{"formula": "the reactant complex of the gas-phase protolysis Hf(CH3O)3(OH) + H2O → Hf(CH3O)2(OH)2 + CH3OH", "case": "singlet", "xc": "r2SCAN-D4//ωB97X-D3(BJ)", "remark": "not checked against measurements", "enthalpy at 298 K with respect to the infinitely separated reactants [kJ mol⁻¹]": -53.0}
{"formula": "reactant complex of the gas-phase oxidative addition NbCp(CO)3 + CH3OH → NbH(CH3O)Cp(CO)3", "case": "multiplicity = 1", "xc": "r2SCAN-D4//ωB97X-D3(BJ)", "remark": "not checked against measurements", "enthalpy at 298 K with respect to the infinitely separated reactants [kJ mol⁻¹]": -101.1}
{"formula": "the product complex of the gas-phase protolysis MoCl4F + HF → MoCl3F2 + HCl", "case": "doublet", "xc": "PBE0-D3(BJ)//ωB97X-D3(BJ)", "remark": "not checked against measurements", "enthalpy at 298 K with respect to the infinitely separated reactants [kJ mol⁻¹]": -26.3}
{"formula": "NbF5···GeH3 pre-reaction complex for gas-phase abstraction leading to NbF4 + GeH3F", "case": "doublet state", "xc": "r2SCAN-D4//ωB97X-D3(BJ)", "remark": "not checked against measurements", "enthalpy at 298 K with respect to the infinitely separated reactants [kJ mol⁻¹]": -19.0}
{"formula": "intermediate of the gas-phase ligand exchange Ni(acac)2 + Al(CH3)3 → Ni(acac)(CH3) + Al(acac)(CH3)2", "case": "triplet, with both the old and the new bonds; acac: acetylacetonate", "xc": "PBE0-D3(BJ)//ωB97X-D3(BJ)", "remark": "not checked against measurements; a ground state's spin is unsure", "enthalpy at 298 K with respect to the infinitely separated reactants [kJ mol⁻¹]": -111.3}
{"formula": "intermediate in the gas-phase exchange of ligands between W(CH3)6 and AlH3 to give WH(CH3)5 and AlH2(CH3)", "case": "on the singlet surface, new bonds made with the old ones still present", "xc": "PW6B95-D3(BJ)//ωB97X-D3(BJ)", "remark": "not checked against measurements", "enthalpy at 298 K with respect to the infinitely separated reactants [kJ mol⁻¹]": -121.3}
{"formula": "reactant complex of the gas-phase ligand exchange Rh(hfac)(CO)2 + AlH(CH3)2 → RhH(CO)2 + Al(hfac)(CH3)2", "case": "singlet; hfac: hexafluoroacetylacetonate", "xc": "PBE0-D3(BJ)//ωB97X-D3(BJ)", "remark": "not checked against measurements", "enthalpy at 298 K with respect to the infinitely separated reactants [kJ mol⁻¹]": -83.3}
{"formula": "the reactant complex of the gas-phase protolysis Pt(CH3)(cod)Cl + HCl → Pt(cod)Cl2 + CH4", "case": "singlet; cod: 1,5-cyclooctadiene", "xc": "r2SCAN-D4//ωB97X-D3(BJ)", "remark": "not checked against measurements", "enthalpy at 298 K with respect to the infinitely separated reactants [kJ mol⁻¹]": -31.6}
{"formula": "product complex of the gas-phase ligand exchange Cu(dmap)2 + SiH(CH3)3 → CuH(dmap) + Si(CH3)3(OCH(CH2N(CH3)2)(CH3))", "case": "doublet; dmap: 1-dimethylamino-2-propoxide", "xc": "PBE0-D3(BJ)//ωB97X-D3(BJ)", "remark": "not checked against measurements", "enthalpy at 298 K with respect to the infinitely separated reactants [kJ mol⁻¹]": -46.4}
{"formula": "the product complex of the gas-phase ligand exchange ZrCl4 + GeH4 → ZrHCl3 + GeH3Cl", "case": "singlet", "xc": "ωB97M-V//ωB97X-D3(BJ)", "remark": "not checked against measurements", "enthalpy at 298 K with respect to the infinitely separated reactants [kJ mol⁻¹]": 96.3}
{"formula": "reactant complex of the gas-phase abstraction Ir(EtCp)(CO)2 + Cl → Ir(cyclo[C(CHCH3)CHCHCHCH])(CO)2 + HCl", "case": "doublet state", "xc": "PBE0-D3(BJ)//ωB97X-D3(BJ)", "remark": "not checked against measurements", "enthalpy at 298 K with respect to the infinitely separated reactants [kJ mol⁻¹]": -138.0}
{"formula": "the product complex of the gas-phase ligand exchange PtF6 + BCl3 → PtClF5 + BCl2F", "case": "triplet", "xc": "ωB97M-V//ωB97X-D3(BJ)", "remark": "not checked against measurements; strong spin-orbit coupling is left out", "enthalpy at 298 K with respect to the infinitely separated reactants [kJ mol⁻¹]": -248.2}
{"formula": "initial complex formed between IrCl3 and CH3OH in the gas phase before the oxidative-addition step that yields IrH(CH3O)Cl3", "case": "triplet multiplicity", "xc": "PBE0-D3(BJ)//ωB97X-D3(BJ)", "remark": "not checked against measurements; strong spin-orbit coupling is left out", "enthalpy at 298 K with respect to the infinitely separated reactants [kJ mol⁻¹]": -118.1}
{"formula": "reactant complex of the gas-phase abstraction Sc(Me-amd)Cp2 + CH3 → Sc(CH3NC(CH3)NCH2)Cp2 + CH4", "case": "doublet; Me-amd: N,N'-dimethylacetamidinate", "xc": "PW6B95-D3(BJ)//ωB97X-D3(BJ)", "remark": "not checked against measurements", "enthalpy at 298 K with respect to the infinitely separated reactants [kJ mol⁻¹]": -6.3}
{"formula": "the reactant complex of the gas-phase oxidative addition Rh(CH2CHCH2)(CO) + N2H4 → Rh(CH2CHCH2)(NH2)2(CO)", "case": "singlet", "xc": "ωB97M-V//ωB97X-D3(BJ)", "remark": "not checked against measurements", "enthalpy at 298 K with respect to the infinitely separated reactants [kJ mol⁻¹]": -119.1}
{"formula": "an intermediate of the gas-phase reaction Ru(C2H5)Cp(CO)2 + Si(NH2)(OSiH3)3 → Ru(NHSi(OSiH3)3)Cp(CO)2 + C2H6", "case": "singlet, in which the incoming O or N is bound to a CO's carbon; second reactant: a molecular model of an amino group on oxide; surface modeled: silicon oxynitride", "xc": "PW6B95-D3(BJ)//ωB97X-D3(BJ)", "remark": "not checked against measurements", "enthalpy at 298 K with respect to the infinitely separated reactants [kJ mol⁻¹]": 24.7}
{"formula": "pre-reactive complex for gas-phase oxygen atom transfer, CuI + N2O -> CuOI + N2", "case": "multiplicity = 1", "xc": "PBE0-D3(BJ)//ωB97X-D3(BJ)", "remark": "not checked against measurements", "enthalpy at 298 K with respect to the infinitely separated reactants [kJ mol⁻¹]": -84.7}
{"formula": "intermediate structure in the gas-phase conversion of PtCl2(CO) and GeH4 into PtH(GeH3)Cl2(CO) by oxidative addition", "case": "on the singlet surface, new bonds made with the old ones still present", "xc": "PBE0-D3(BJ)//ωB97X-D3(BJ)", "remark": "not checked against measurements", "enthalpy at 298 K with respect to the infinitely separated reactants [kJ mol⁻¹]": -93.7}
{"formula": "product complex of the gas-phase protolysis InCp + PH3 → In(PH2) + CpH", "case": "multiplicity = 1", "xc": "PW6B95-D3(BJ)//ωB97X-D3(BJ)", "remark": "not checked against measurements", "enthalpy at 298 K with respect to the infinitely separated reactants [kJ mol⁻¹]": 70.0}
{"formula": "reactant complex of the gas-phase abstraction ScCp2Cl + SiCl3 → ScCp2 + SiCl4", "case": "doublet state", "xc": "PW6B95-D3(BJ)//ωB97X-D3(BJ)", "remark": "not checked against measurements", "enthalpy at 298 K with respect to the infinitely separated reactants [kJ mol⁻¹]": -64.5}
{"formula": "the reactant complex of the gas-phase protolysis PtH2F4 + H2 → PtH3F3 + HF", "case": "singlet", "xc": "r2SCAN-D4//ωB97X-D3(BJ)", "remark": "not checked against measurements; strong spin-orbit coupling is left out", "enthalpy at 298 K with respect to the infinitely separated reactants [kJ mol⁻¹]": -43.9}
{"formula": "product complex of the gas-phase ligand exchange Co(tmeda)Cl2 + SiH(CH3)3 → CoH(tmeda)Cl + SiCl(CH3)3", "case": "quartet; tmeda: tetramethylethylenediamine", "xc": "PBE0-D3(BJ)//ωB97X-D3(BJ)", "remark": "not checked against measurements", "enthalpy at 298 K with respect to the infinitely separated reactants [kJ mol⁻¹]": 39.8}
{"formula": "product complex for the gas-phase ligand-exchange reaction TaF5 + SiCl(CH3)3 → TaClF4 + SiF(CH3)3", "case": "multiplicity = 1", "xc": "ωB97M-V//ωB97X-D3(BJ)", "remark": "not checked against measurements", "enthalpy at 298 K with respect to the infinitely separated reactants [kJ mol⁻¹]": -76.3}
{"formula": "the reactant complex of the gas-phase protolysis Ir(acac)(cod) + (CH3)3CNH2 → Ir((CH3)3CNH)(cod) + Hacac", "case": "singlet; Hacac: acetylacetone (enol), acac: acetylacetonate, cod: 1,5-cyclooctadiene", "xc": "ωB97M-V//ωB97X-D3(BJ)", "remark": "not checked against measurements", "enthalpy at 298 K with respect to the infinitely separated reactants [kJ mol⁻¹]": -28.5}